freestanding HfO2 membrane with (100) faces and 8 cation layers, derived from the tetragonal P42/nmc polymorph, top and bottom surfaces each with 3 H2O added per 37 Å², Miller indices of the 3.6 × 3.6 × 5.2 Å cell; r²SCAN+rVV10 (remark: not checked against measurements; it may have no barrier to the lower form; only metastable); σ_surf along the 5.16 Å cell vector (tension-positive convention): -0.39 N/m; surface stress component perpendicular to the 5.16 Å axis (positive in tension): 2.71 N/m; shear surface stress along the 5.16 Å cell edge (absolute value): 0.71 N/m